First-principles data

* Pd3Pb (Pm-3m): r2SCAN smallest principal value of the plasma frequency tensor 1.82 eV, maximum directional plasma frequency ω_p,max 1.82 eV, √⟨v_F²⟩ 3.52 10⁵ m/s, ρλ figure of merit 62.2 10⁻¹⁶ Ω m², resistivity times electron mean free path along the axis where the product is smallest 62.2 10⁻¹⁶ Ω m², worst-axis ρλ product 62.2 10⁻¹⁶ Ω m²
* Hg2SeCl2 (I-4m2, #119): r2SCAN cell volume per atom 29.1 Å3/atom
* GaTi2 (P6_3/mmc, #194): r²SCAN+rVV10 (remark: the magnetic order is undecided) net magnetic moment μ 0.21 μB/atom
* IrLi3 (Fm-3m, #225): r2SCAN ρ 6.80 g/cm3, formation energy ΔE_cp relative to the most competing phases 271 meV/atom, E_coh 2.89 eV atom⁻¹, DOS at the Fermi level 0.16 per eV per atom
* Cd4Pt (Im-3m, #229): PBEsol net magnetic moment μ 0.00 μB/atom
* ZnYAsO (P4/nmm, #129): r²SCAN+rVV10 cell volume per atom 17.0 Å3/atom
* LaCH (C2/m): r2SCAN ρ 5.15 g/cm3, formation energy ΔE_cp relative to the most competing phases -22 meV/atom, DOS at the Fermi level 0.30 per eV per atom
* ZnY2N2S (R-3m, #166): r2SCAN net magnetic moment μ 0.00 μB/atom
* Ag3Cs3Sb2 (R-3m, #166): r²SCAN+rVV10 net magnetic moment μ 0.00 μB/atom
* ordered ZnI1.5Cl0.5 (C2, #5): HSE06 theoretical minimum direct band gap 4.15 eV
* RbSbS2 (C2/c, #15): r2SCAN static dielectric constant κ 14.7
* ordered Cs0.5Na0.5BSe3 (P1, #1): DD-r²SCANH with spin-orbit coupling theoretical band-gap energy 3.02 eV
* Ni2FeP2 (P-4m2, #115), compare: mixture: PBEsol volume V from the PBE functional revised for solids (PBEsol) 11.54 Å3/atom, E_f (PBEsol) -0.544 eV atom⁻¹
* GeBr2 (germanium dibromide) (Pnnm, #58): r2SCAN lightest principal electron mass 0.27 m0, electron effective mass in the heaviest direction 1.06 m0, DOS effective mass of electrons m_de 1.08 m0, energy of the next band above the CBM at the same k-point, relative to the CBM 0.00 eV, minimum interband spacing to the next-higher band over near-edge electron states 0.00 eV, hole effective mass in the lightest direction 0.54 m0
* Al2ThC2 (P-3m1, #164), wavelength: 633, thickness: 10: r²SCAN, from the optical spectrum Drude plasma energy ħω_p 3.42 eV
* HgCdI4 (Pban): r²SCAN, averaged at 300 K avg. m_h* 1.16 m0